{"formula": "SnGe3S2Se2", "sg": "R3m", "case": "(11-20) surface, 5.9 Å film", "xc": "r²SCAN", "ionization potential [eV]": 4.70}
{"formula": "ZnRe2O8 (zinc perrhenate)", "sg": "P-3m1", "case": "sheet, 1 layer", "xc": "LDA", "ionization potential [eV]": 9.08}